CdCuSr₂ (No. 160) | PBEsol (remark: without LO-TO splitting) | highest zone-center phonon frequency: 166 cm⁻¹
Cl₅ORb₂W (No. 107), under uniaxial strain of -0.75% in the [001] direction | r²SCAN | lattice constant a: 6.998 Å | lattice constant c: 9.918 Å | density: 3.747 g/cm³ | mean distance to the nearest neighbour: 2.502 Å | shortest distance from O to its first shell of neighbours: 1.705 Å | longest distance from O to its first shell of neighbours: 1.705 Å
ordered TaMo₀.₅W₁.₅ (No. 65) | r²SCAN | formation energy: -0.06 eV per atom
Li2HgSiSe4 (I-42m) | rMS-RPBEl | mean electron effective mass: 0.19 electron masses
TiAl3-type Pd₃V, biaxially strained by +2% in the (001) plane, cell otherwise fixed | HSE06 (remark: doubtful: the cells may be in different spin or electronic states, so their differences needn't come from the stated change) | density of states within about 0.2 eV of the Fermi level: 0.373 states/eV per atom | spin polarisation near the Fermi level: -16.23 % | largest spin moment on one atom: 2.325 μB | energy relative to the unstrained cell: -79.05 meV/atom | mean in-plane stress, positive in tension: 1.376 GPa
AgAlGeSeS3 (P1) | r²SCAN | mean electron effective mass: 0.29 electron masses
SrMg2P2 (P-3m1), +2.4% uniaxial strain along [0001], other dimensions held | HSE06 | theoretical band gap: 2.15 eV
HgZn2SSe2 (Imm2) | PBEsol | formation energy: -0.51 eV per atom
BaCa2PBi (P4mm) | WC (remark: doubtful: it includes the strain energy of another functional's geometry) | formation energy: -1.00 eV per atom
ordered Sr₀.₅Ca₀.₅O (No. 62) | PBEsol | static dielectric constant: 17.1
Au₂BaP₂Sr (No. 44) | M06-HF | theoretical band gap: 3.21 eV
Ba₂GaIn₂Si₅ (No. 38) | PBEsol | formation energy: -0.22 eV per atom
Sc6P3TeSe2 (C2/m), on the lattice of Sc6As3TeSe2 | r2SCAN+D3(BJ)-ATM+SOC | density of states within about 0.4 eV of the Fermi level: 0.426 states/eV per atom
BaO₆SiTe (No. 188) | DD-r2SCANH | theoretical smallest direct gap: 7.258 eV
A15 PtV₃, (001)-plane biaxial strain: +0.8% | MEAM (force field) | lowest optical phonon at the zone centre (negative if imaginary): 101.4 cm⁻¹
OTa₆ (No. 12), under 20 GPa pressure | HSE06 | density of states within about 0.2 eV of the Fermi level: 0.387 states/eV per atom
galena (PbS) (Fm-3m), -1.5% uniaxial strain along [110] | r2SCAN+rVV10 | energy relative to the unstrained cell: 1.200 meV/atom | uniaxial stress, positive in tension: -0.971 GPa
ZrSc3Au4 (I4mm) | rev-vdW-DF2 (remark: doubtful: it includes the strain energy of another functional's geometry) | formation energy: -0.62 eV per atom
As₃SbSc₆Se₂ (No. 5) | vdW-DF2 | volume: 23.0 Å³ per atom
H₂KP (No. 44) | PBEsol | mean electron effective mass: 0.60 electron masses
Cd₂MnS₃ (No. 186), (11-20)-plane biaxial strain: +3% | PBEsol (remark: not the ground state) | lowest optical phonon at the zone centre (negative if imaginary): 25.76 cm⁻¹
BaLaP₂Pd₂ (No. 164) | PET-OMat-S (machine-learned potential) | bulk modulus: 77 GPa
HgBiOTe (Cmme), at 1.5 GPa | LDA | theoretical band gap: 0.00 eV
Cd₃STe₂ (No. 44), (001)-plane biaxial strain: -2% | HSE06 | theoretical band gap: 1.32 eV
B₂Ir₃La (No. 191) | RPA@r2SCAN (remark: doubtful: it includes the strain energy of another functional's geometry) | formation energy: -0.62 eV per atom
CaNiP₂Pd (No. 119), under uniaxial strain of +1.2% in the [001] direction | LDA | theoretical band gap: 0.00 eV
GaAl4Sb3As2 (R3m) | r²SCAN | volume: 26.8 Å³ per atom
O₈Pb₂Ti₃ (No. 12), (010)-plane biaxial strain: +1.5% | SCAN0 | theoretical smallest direct gap: 4.180 eV
SeSnZn (No. 156) | HISS | volume: 22.5 Å³ per atom
CuRu₅W₂ (No. 38) | r²SCAN | density of states within about 0.2 eV of the Fermi level: 0.754 states/eV per atom
InSSeZr (No. 160) | r2SCAN+SOC | formation energy: -1.22 eV per atom
Ti3CuAl2 (P4/mmm) | EAM (force field) | shear modulus (Hill average): 27.52 GPa | Young's modulus (Hill average): 74.17 GPa | elastic constant C11: 131.4 GPa | elastic constant C12: 46.85 GPa | elastic constant C13: 71.67 GPa | elastic constant C33: 90.49 GPa